DFT results

normal near-interfacial Si-Si bond (Cl added) in SiO2-on-Si(001) model 2, z = 1.9 Å into Si, with z = 0 at interface 1
functional: HISS
remark: one site in one model; the defect moves or rebonds away from this site; includes a wider rearrangement of the stack; not checked against measurements
binding energy (positive if bound) relative to a free Cl atom (charge +1 before and after): 3.46 eV
binding energy (positive if bound) relative to a free Cl atom (Fermi level at the VBM of Si): 2.14 eV
binding energy (positive if bound) relative to a free Cl atom (Fermi level at mid-gap of Si): 1.43 eV

an O vacancy with added Cl near the interface of amorphous HfO2 on amorphous InGa3Zn2O8, 0.2 Å into the amorphous HfO2 from interface 1
functional: HSE06 hybrid DFT
remark: one site in one model; includes a wider rearrangement of the stack; a lower structure may be missing; not checked against measurements
binding energy (positive if bound) relative to a free Cl atom (Fermi level at the VBM of amorphous InGa3Zn2O8): -0.72 eV
binding energy (positive if bound) relative to a free Cl atom (Fermi level at mid-gap of amorphous InGa3Zn2O8): 0.71 eV
binding energy (positive if bound) relative to a free Cl atom (Fermi level at the CBM of amorphous InGa3Zn2O8): 2.14 eV

Si4O5N2 on Si(001), Si dangling bond (backed by three Si, a centre of the Pb family) with added Cl near the interface, z = 0.9 Å into Si, with z = 0 at interface 1
functional: HSE06 hybrid DFT
remark: one site in one model; the site was built around H, so may be tight; a lower structure may be missing; not checked against measurements
binding energy (positive if bound) relative to a free Cl atom (charge 0 before and after): 2.24 eV
binding energy (positive if bound) relative to a free Cl atom (Fermi level at the VBM of Si): 2.24 eV
binding energy (positive if bound) relative to a free Cl atom (Fermi level at mid-gap of Si): 2.24 eV
binding energy (positive if bound) relative to a free Cl atom (Fermi level at the CBM of Si): 2.19 eV

defect complex of an oxygen vacancy and an added chlorine atom near the a-SiO2/a-InGaZnO4 heterointerface (model 2), z = 1.3 Å into amorphous InGaZnO4, with z = 0 at interface 2
functional: HSE06 hybrid DFT
remark: one site in one model; a lower structure may be missing; not checked against measurements
binding energy (positive if bound) relative to a free Cl atom (Fermi level at the VBM of amorphous InGaZnO4): 0.38 eV
binding energy (positive if bound) relative to a free Cl atom (Fermi level at mid-gap of amorphous InGaZnO4): 1.69 eV
binding energy (positive if bound) relative to a free Cl atom (Fermi level at the CBM of amorphous InGaZnO4): 3.00 eV

an As dangling bond (backed by one Al, one Ga and one In) with added Cl near the interface of Al2O3 on As-terminated In0.5Ga0.5As(001), 0.8 Å into the In0.5Ga0.5As from interface 2, the lower As-terminated (001) face of In0.5Ga0.5As against Al2O3
functional: r2SCAN meta-GGA
remark: one site in one model; the site was built around H, so may be tight; a lower structure may be missing; the passivant doesn't stay bonded at the defect; the defect moves or rebonds away from this site; not checked against measurements
binding energy (positive if bound) relative to a free Cl atom (charge -1 before and after): 2.96 eV

trivalent germanium defect (bonded to two Ge and one O) capped with Cl near the (001) Ge/SiO2 interface, z = 0.6 Å into Ge, with z = 0 at interface 1
functional: HISS
remark: one site in one model; the site was built around H, so may be tight; a lower structure may be missing; not checked against measurements
binding energy (positive if bound) relative to a free Cl atom (charge 0 before and after): 2.77 eV
binding energy (positive if bound) relative to a free Cl atom (Fermi level at the VBM of Ge): 2.50 eV
binding energy (positive if bound) relative to a free Cl atom (Fermi level at mid-gap of Ge): 2.62 eV
binding energy (positive if bound) relative to a free Cl atom (Fermi level at the CBM of Ge): 2.15 eV

an O vacancy with added Cl near the interface of amorphous Al2O3 on amorphous In3GaZn2O8, 0.4 Å into the amorphous Al2O3 from interface 1
functional: r2SCAN meta-GGA
remark: one site in one model; a lower structure may be missing; not checked against measurements
binding energy (positive if bound) relative to a free Cl atom (Fermi level at the VBM of amorphous In3GaZn2O8): 1.15 eV
binding energy (positive if bound) relative to a free Cl atom (Fermi level at mid-gap of amorphous In3GaZn2O8): 1.74 eV
binding energy (positive if bound) relative to a free Cl atom (Fermi level at the CBM of amorphous In3GaZn2O8): 2.33 eV

O vacancy with added Cl near the interface of orthorhombic Hf0.5Zr0.5O2(100) on amorphous SiO2, offset 0.3 Å from interface no. 1 toward the interior of the orthorhombic Hf0.5Zr0.5O2
functional: HISS
remark: one site in one model; not checked against measurements
binding energy (positive if bound) relative to a free Cl atom (Fermi level at the VBM of orthorhombic Hf0.5Zr0.5O2): 1.50 eV

oxygen vacancy complexed with chlorine in the vicinity of the interface of amorphous Al2O3 with bixbyite-type In2O3(001), in bixbyite In2O3, 7.3 Å from interface 1
functional: r2SCAN meta-GGA
remark: one site in one model; not checked against measurements
binding energy (positive if bound) relative to a free Cl atom (charge +1 before and after): 3.01 eV
binding energy (positive if bound) relative to a free Cl atom (Fermi level at the VBM of bixbyite In2O3): 1.12 eV
binding energy (positive if bound) relative to a free Cl atom (Fermi level at mid-gap of bixbyite In2O3): 1.96 eV
binding energy (positive if bound) relative to a free Cl atom (Fermi level at the CBM of bixbyite In2O3): 2.79 eV

V_O–Cl complex near the a-Al2O3/a-InGaZnO4 interface, z = 2.4 Å into amorphous InGaZnO4, with z = 0 at interface 1
functional: r2SCAN meta-GGA
remark: one site in one model; not checked against measurements
binding energy (positive if bound) relative to a free Cl atom (charge +1 before and after): 4.08 eV

V_O–Cl complex near the a-HfO2/a-In2O3 interface, z = 2.4 Å into amorphous In2O3, with z = 0 at interface 1
functional: HISS
remark: one site in one model; a lower structure may be missing; includes a wider rearrangement of the stack; not checked against measurements
binding energy (positive if bound) relative to a free Cl atom (charge +2 before and after): -0.14 eV
binding energy (positive if bound) relative to a free Cl atom (Fermi level at the VBM of amorphous In2O3): 1.88 eV
binding energy (positive if bound) relative to a free Cl atom (Fermi level at mid-gap of amorphous In2O3): 0.40 eV